DFT results

We ran r2SCAN ΔSCF on r2SCAN+rVV10 geometries on a surface Hf atom (bonded to 3 O and 4 F, and to I of the adsorbate; 1.9 Å below the adsorbate-free surface's top heavy atom) beside reacted HfI4 (split into HfI3 (on F) and I (on Hf)) on fluorinated monoclinic HfO2(-111), with 18.3 F per nm² (coverage 0.76 per nm²) (remark: its lab check passed, but had no case like this; the surface is metastable, as it has a lower form; its calibration, in a metal, may not carry over; other products may be lower; less sure, as electrons probably drifted into a level that the hole pulls down; less sure for a transition metal in a compound) and found that its core-level Hf 4f7/2 binding energy (from the vacuum level of the adsorbate-free surface, calibrated to one measured line) is 24.18 eV.